DFT results

DFT-r2SCAN run on Zr5Ge4 (space group P6_3/mcm), Nb_Zr (8-fold site), 1/20 substitution finished: substitution energy = 0.37 eV
DFT-r2SCAN run on wurtz-stannite MgCu2SiS4, B substituting for Cu, 1 in 8 finished: lattice constant a = 7.411 Å, lattice constant b = 6.669 Å, lattice constant c = 5.941 Å, mean distance from the doped site to its 4 nearest neighbours = 1.964 Å, change in volume per atom = -1.807 %
DFT-r2SCAN run on Ga2In2P3As (space group Pm), neutral Ga_As (next to 3 Ga and 1 In), 32-atom simulation cell finished: mean outward shift of the defect site's first shell of neighbours = 0.012 Å, largest shift of a host atom = 0.065 Å
r2SCAN-L run on Mg3Ag2Ga9 (space group C2/m) finished: density of states within about 0.4 eV of the Fermi level = 0.283 states/eV per atom
r2SCAN+SOC run on Sc3BiTe2 (space group Immm), (001) surface, 18.6 Å film finished: density of states within about 0.2 eV of the Fermi level = 0.765 states/eV per atom
AM05 run on TiK2Br4I2 (space group C2/m), Nb_Ti, 1/4 substitution finished: calculated widest gap near the Fermi level = 1.192 eV, calculated gap between filled and empty levels = 0.000 eV
DFT (LDA) run on VCsCl6 (space group F-43m) (remark: doubtful: it includes the strain energy of another functional's geometry) finished: formation energy = -1.47 eV/atom
DFT-PBEsol run on HgCu2GeSe2Te2 (space group Fmm2), (110) facet, d_slab = 11.9 Å finished: work function = 4.69 eV
HSE03 run on Cu2SrSiS4 (space group I-42m), (100) facet, d_slab = 9.2 Å finished: electron affinity = 3.28 eV
DFT-HSE06 run on YGe (space group C2/c) finished: density of states within about 0.4 eV of the Fermi level = 0.499 states/eV per atom
DFT-HSE06 run on GaInAg2Te4 (space group I-42m) finished: electron effective mass = 0.07 m_e
DFT-HSE06 run on Sc2GeSe4 (space group I41/amd), Pb substituting for Ge, 1 in 4 finished: calculated widest gap near the Fermi level = 1.317 eV, calculated gap between filled and empty levels = 1.317 eV
rev-vdW-DF2 run on SnGe5 (space group P2_1/m) finished: formation energy = 0.04 eV/atom
DFT-HSE06 run on In5P2As2Sb (space group Cm) finished: calculated widest gap near the Fermi level = 0.440 eV, calculated gap between filled and empty levels = 0.440 eV
DFT-PBEsol run on Al2GaIn4As7 (space group R3m), neutral In_i, 42-atom simulation cell finished: calculated gap between filled and empty levels = 0.000 eV
DFT-HSE06 run on Ag6La5Sr (space group Cmmm) finished: calculated band gap = 0.00 eV